Formula; Symmetry; System; Functional; Remark; Result
α-cristobalite SiO2(101) with 4.9 single silanols per nm²; -; "band of the Si-O stretch of OH bonded to Si (mixed with the motion of the slab's own bonds; bend of OH bonded to Si; the higher in wavenumber of 2 such; 3 modes per cell) at the reacting site before the step O-SiMe3* + [AlMe2(OiPr)]2 → O-Al2Me3(OiPr)2* + SiMe4 (earlier: SiMe3(NMe2) binds at O-H and loses NMe2 as HNMe2), 1.6 nm² cell"; rev-vdW-DF2; such values missed their lab check in r2SCAN+rVV10; harmonic wavenumber (intensity-weighted mean) 940 cm-1
bare Mo(110); -; band of the antisymmetric Mo-N stretch of NH2 bonded to two Mo (2 modes per cell) at the reacting site after the step N2H4 → NH2* + NH2* (N2H4 dissociates at its N-N bond), 1.1 nm² cell; rev-vdW-DF2; "such values missed their lab check in r2SCAN+rVV10; the product may have lower forms"; harmonic wavenumber (intensity-weighted mean) 332 cm-1
cubic Y2O3; Ia-3; Hf on Y's site next to interstitial H, charge -1, C1 symmetry, local vibrational mode: the 3rd highest of 3; HSE06 at r2SCAN's lattice; -; harmonic wavenumber 941 cm-1
F-covered amorphous HfO₂ (6.7 F nm⁻²); -; band of the symmetric Hf-F stretch of F bonded to two Hf (one mode per cell), 1.2 nm² cell; r2SCAN+rVV10; "such values missed their lab check in r2SCAN+rVV10; one small patch, and a learned potential made the glass"; harmonic wavenumber 503 cm-1